First-principles data

## vapor-phase exchange reaction [Sc(N(CH3)2)3] + Al(CH3)3 → [Sc(N(CH3)2)2(CH3)] + [Al(N(CH3)2)(CH3)2]
ωB97X-D3(BJ) results
d(Sc–C) of the new bond in the first product: 2.22 Å
BO_Mayer(Sc–C) of the new bond in product 1: 0.96
net atomic charge of Sc in the first product by Hirshfeld partitioning: 0.71 e
d(Al–N) of the new bond in the second product: 1.78 Å
Mayer bond index for the Al-N bond formed in the second product: 1.14
Al Hirshfeld charge (product 2): 0.57 e